We ran r2SCAN+rVV10 on the reaction BH2* → BH* + H* (decomposition of an adsorbed fragment; the group's H moves to a surface C atom that is bonded to its site) at the two atoms of one dimer (C-BH2 and bare C) on otherwise H-covered 2×1 surface of diamond(001) (1.01 nm² simulation cell) (remark: other bonds change too; the surface rearranged as it relaxed) and found that its zero-point energy correction to the reaction energy is 0.02 eV.
We ran ωB97M-V with measured sublimation enthalpies and rev-vdW-DF2's formation energy of the solid on the reaction 13 Al(CH3CH(CH2)CH3)3(g) + 3 [CuI]3(g) → Cu9Al4(s) + 9 Al(CH3CH(CH2)CH3)2I(g) + 21 CH3C(CH2)CH3(g) + 21/2 H2(g) (remark: this method missed its lab check) and found that its enthalpy change of the reaction at 298 K is 4.42 eV.
We ran r2SCAN+rVV10 on one N atom on free-standing monolayer hexagonal BN containing one divacancy (remark: r2SCAN+rVV10 missed the one such barrier measured; bonds of the sheet break open; the top is no saddle, but the path's highest minimum; only between two bound sites, not for getting free; leaving the opening costs more; changing places with one of the sheet's atoms may be far easier) and found that its energy barrier for passing through the sheet from the landing site is 0.00 eV.
We ran r2SCAN+rVV10 on adsorbed SiF4 on bare Al(111) (non-dissociative adsorption, θ = 0.91 nm⁻²) and found that its smallest interatomic distance between non-bonded adsorbate F and surface Al atoms is 3.45 Å and its maximum change in Si–F bond length upon adsorption is 0.002 Å.
We ran LAK + Landauer transport on Sc at the Σ11 (332)[1-10] symmetric tilt grain boundary in bcc Mo (substituting for Mo, 1.07 solute atoms per nm²) (remark: the same calculation in r2SCAN missed its lab check on pure metals' clean boundaries; may not be converged) and found that its added area-specific resistance vs. the undoped boundary is -0.006 fΩ m², its AR is 0.951 fΩ m², its 1 − T̄ (T̄ = mean electron transmission probability) is 52.4 % and its ballistic Landauer conductance per unit area is 0.5509 ×10¹⁵ S/m².
When brittle cleavage along a (100) sheet of Sc solutes occupying Cu lattice sites in copper (Fm-3m, #225) (Sc coverage 3.92 atoms nm⁻² or 1 per 4 primitive 1×1 cells, no net cell charge, cleavage through a 1.79 Å interlayer gap) is calculated with PBEsol on rescaled r2SCAN geometries (remark: not checked against measurements), the change in rigid work of separation per Sc atom relative to the pure crystal is -0.14 eV, the peak cohesive stress in unrelaxed cleavage, approximated by the stress at r2SCAN's peak-stress opening is 23.1 GPa and the relative change in cohesive strength vs. the pure crystal (estimated at the r2SCAN peak-stress separation) is -7.5 %.
When InGaZnO4 (space group R3m) with 6.25% W substitution on the Zn sublattice (7.7×10²⁰ cm⁻³) (Ga and Zn on distinct layers, neutral supercell dopants, host r2SCAN lattice constants, 3m site symmetry, SOC neglected) is calculated with r2SCAN meta-GGA (remark: not checked against measurements), the doping-induced valence band edge shift (aligned at the host cores) is -0.083 eV, the unfolded weight at the valence band edge Ev is 77 %, the W-projected weight of the valence-band edge is 0.2 %, the minority-spin VBM minus majority-spin VBM is 0.002 eV, the CBM shift upon doping, with host-core alignment is -0.050 eV and the conduction-band-edge spectral weight after doping is 99 %.
When F diffusion along the coincidence interface of Ru(0001) with Si-terminated 3C-SiC(111) (coincidence-site match of 4:3 surface cells, θ = 30°, SiC strain 1.4%, 1.4%) is calculated with RPBE (remark: the same calculation in r2SCAN missed its lab check; an idealized interface; not relaxed in its magnetic state), the relative energy of the substitutional F–vacancy pair on Ru sites, referenced to the most stable F state there is 0.58 eV.
When solid Cr(tBu-dad)2 (molecular crystal, space group P-1, 4 formula units per primitive cell) is calculated with rev-vdW-DF2, the ρ is 1.171 g/cm³.
We ran r2SCAN+rVV10 on the ligand transfer F* + Si(CH3)3(NMe2) → NMe2* + SiF(CH3)3, which hands NMe2 to the added Zr atom (originally bonded to 6 F) on β-ZrF4(100) bearing one additional ZrF4 unit (in-plane supercell area: 1.54 nm2) (remark: this method missed its lab check on barriers; a lower path may exist) and found that its barrier height measured from the adsorbed state is 1.17 eV, its relative energy of the transition state, with the separated reactants as zero is -0.29 eV, its Ea,rev (from the adsorbed products) is 0.90 eV and its overall activation energy with desorption included, taken as the largest climb from any state to a later one is 1.26 eV.
We ran r2SCAN on HSE06 geometries on the N_O-Ag_Zn complex in zinc monoxide (S = 1/2 center, net charge -1, symmetry ~C3v) and found that its N↑ − N↓ summed over all Ag atoms is 0.24 electrons, its N↑ − N↓ summed over all N atoms is 0.54 electrons, its N↑ − N↓ summed over all O atoms is 0.17 electrons and its N↑ − N↓ summed over all Zn atoms is 0.06 electrons.
We ran DD-PBE0 on HSE06 geometries on the N_O-F_O complex in zircon-type hafnium(IV) silicate (charge +1, spin 1/2, about Cs symmetry, nucleus: O with 1 Si at 1.63 Å and 2 Hf at 2.11 to 2.29 Å, 2.76 Å from the atom with the most spin, mean of 2 alike) and found that its ¹⁷O isotropic hyperfine coupling constant is -10.4 MHz, its anisotropic ¹⁷O hyperfine coupling constant b (A∥ = a + 2b) is -4.40 MHz and its Voronoi spin population of the atom is 0.025 electrons.